Calculated properties

crystal & space group & theory & remark & net spin moment [μB per atom] \\
\hline
Cr$_2$Cs$_3$Br$_9$ & R3m, rhombohedral & DFT (PBE) & - & 0.00 \\
RhPtAl2 & P21 & r2SCAN meta-GGA & - & 0.00 \\
Sr2NiTaO6 & Fm-3m & r2SCAN+U & the magnetic order is undecided & 0.10 \\
MnMg$_3$C & P3m1, trigonal & r2SCAN meta-GGA & - & 0.00 \\
VBeLiO$_4$ & I$\bar{4}$, tetragonal & r2SCAN meta-GGA & - & 0.00 \\
AlMgKH$_6$ & P312, trigonal & HSE06 hybrid DFT & - & 0.00 \\
B1 silicon carbide & - & DFT (PBE) & - & 0.00 \\
Rh$_{17}$Lu$_2$ & R$\bar{3}$m, rhombohedral & r2SCAN meta-GGA & - & 0.22 \\
SrWO4 & I41/amd & DFT (PBE) & - & 0.00 \\
Tc$_2$Fe$_2$Ni$_2$O$_9$ & P$\bar{3}$c1, trigonal & r2SCAN+U & - & 0.00 \\
Fe$_2$Ta$_3$SiC$_3$ & P4/mmm, tetragonal & r2SCAN meta-GGA & - & 0.00 \\
CeLuNp2O6 & R3 & r2SCAN meta-GGA & - & 0.00 \\
NbFeCsO$_4$ & I$\bar{4}$, tetragonal & r2SCAN+rVV10 & - & 0.00 \\
CdAgP$_7$ & P321, trigonal & r2SCAN meta-GGA & - & 0.00 \\
Be$_2$K$_3$H$_7$ & C2, monoclinic & DFT (PBE) & - & 0.00 \\
Sn$_7$Ni$_6$Hf$_7$ & Amm2, orthorhombic & DFT (PBE) & - & 0.00 \\